Computed values

Calculations on the reaction Sn(CH3COO)3* + F* + CH3COOH(g) → Sn(CH3COO)4* + HF(g) at a top Sn atom (originally bonded to 6 F) on (001) SnF4 surface (1.65 nm² cell) with ωB97M-V//r2SCAN+rVV10 (remark: not checked against measurements) yield a reaction energy of ligand uptake of -0.18 eV. Calculations on the reaction Ga(NMe2)2* + F* + HNMe2(g) → Ga(NMe2)3* + HF(g) at a top Ga atom (originally bonded to 3 N and 3 F) on GaN(0001) with 0.75 ML F (relative to top-layer Ga) (1.40 nm² cell) with HSE06-D3(BJ)//r2SCAN+rVV10 (remark: not checked against measurements; a state may be metastable; includes a rearrangement of the surface; the polar slab has an unscreened field) yield a reaction energy of ligand uptake of 1.56 eV. Calculations on the reaction Zr* + F* + Ga(NMe2)3(g) → Zr(NMe2)* + GaF(NMe2)2(g) at a top Zr atom (originally bonded to 6 F) on amorphous ZrF4 (1.39 nm² cell) with ωB97M-V//r2SCAN+rVV10 (remark: not checked against measurements; one site of one small amorphous model) yield a reaction energy of ligand uptake of 0.05 eV. With r2SCAN+rVV10, we obtain for the reaction Al(C2H5)* + F* + C2H6(g) → Al(C2H5)2* + HF(g) at a top Al atom (originally bonded to 6 F) on α-AlF3(01-12) at its sixfold site (1.92 nm² cell) (remark: not checked against measurements; a state may be metastable) a reaction energy of ligand uptake of 3.48 eV. Calculations on the reaction Al(NMe2)2* + F* + Ga(NMe2)3(g) → Al(NMe2)3* + GaF(NMe2)2(g) at a top Al atom (originally bonded to 3 F and 3 O) on surface-fluorinated α-Al2O3(0001), 10.2 F nm⁻² (in a rebuilt form of the surface, 1.37 nm² cell) with r2SCAN+rVV10 (remark: not checked against measurements; a state may be metastable; the surface has many rebuilt forms, and lower ones may exist) yield a reaction energy of ligand uptake of 0.93 eV. With rev-vdW-DF2//r2SCAN+rVV10, we obtain for the reaction Y* + CH3OH(g) → Y(OCH3)* + H* (on O) at a top Y atom (originally bonded to 5 O) on clean bixbyite Y2O3(111) (1.94 nm² cell) (remark: not checked against measurements; a state may be metastable) a reaction energy of ligand uptake of -2.11 eV. With RPBE//r2SCAN+rVV10, we obtain for the reaction Ga(NMe2)* + F* + Ga(NMe2)3(g) → Ga(NMe2)2* + GaF(NMe2)2(g) at a top Ga atom (originally bonded to 6 F) on GaF3(01-12) surface at a six-coordinate site (2.01 nm² cell) (remark: not checked against measurements; a state may be metastable) a reaction energy of ligand uptake of 0.23 eV. Calculations on the reaction Zr(NH2)2* + F* + NH3(g) → Zr(NH2)3* + HF(g) at a top Zr atom (originally bonded to 6 F; already out on the surface, 6.4 Å from its lattice site) on m-ZrO2(-111) fluorinated to 18.0 F per nm² (in a rebuilt form of the surface, 1.33 nm² cell) with RPBE//r2SCAN+rVV10 (remark: not checked against measurements; a state may be metastable; includes a rearrangement of the surface; the surface has many rebuilt forms, and lower ones may exist; the surface is metastable, as it has a lower form) yield a reaction energy of ligand uptake of -0.24 eV. With ωB97M-V//r2SCAN+rVV10, we obtain for the reaction Zr(OCH3)* + F* + CH3OH(g) → Zr(OCH3)2* + HF(g) at the added Zr atom (originally bonded to 6 F) on (100) surface of β-ZrF4 with one ZrF4 unit added (1.54 nm² cell) (remark: not checked against measurements; a state may be metastable) a reaction energy of ligand uptake of 0.11 eV. With rev-vdW-DF2//r2SCAN+rVV10, we obtain for the reaction Sc(Me2amd)* + F* + H(Me2amd)(g) → Sc(Me2amd)2* + HF(g) (Me2amd = N,N'-dimethylacetamidinate) at a top Sc atom (originally bonded to 6 F) on ScF3(100) surface at a six-coordinate site (1.62 nm² cell) (remark: not checked against measurements; a state may be metastable) a reaction energy of ligand uptake of 1.01 eV. With RPBE//r2SCAN+rVV10, we obtain for the reaction W(CO)3* + CO(g) → W(CO)4* at the added W atom (originally bonded to 4 W) on (110) surface of tungsten with one adatom (1.77 nm² cell) (remark: not checked against measurements; a state may be metastable) a reaction energy of ligand uptake of -1.38 eV.